Calculated properties

Q: What does PBEsol give for tetragonal CdBaO2 (P4/mmm, no. 123)?
A: The c13 is 58.63 GPa, the c33 is 168.8 GPa, the c44 is 41.33 GPa, the Poisson's ratio νH in the Hill approximation is 0.313, the longitudinal wave speed cL in a polycrystal is 4.611 km s⁻¹ and the transverse acoustic velocity vT in polycrystalline form is 2.406 km s⁻¹.

Task: estimate the PET-OMat-S (machine-learned potential) result for Sn2Pb3Se2Te3 (R-3m).
Answer: c44 35.17 GPa, Poisson's ratio νH in the Hill approximation 0.289, longitudinal wave speed cL in a polycrystal 3.122 km s⁻¹, transverse acoustic velocity vT in polycrystalline form 1.702 km s⁻¹ and θD from the mean sound velocity 177.6 K

Q: What does PET-MAD-S 1.6 (machine-learned potential) give for rhombohedral In7P2AsSb4 (R3m, no. 160)?
A: The heat of formation is -0.25 eV/atom.

Task: estimate the WC result for TaB2 (R-3m).
Answer: N(E) within ~0.2 eV of EF 0.108 states/eV per atom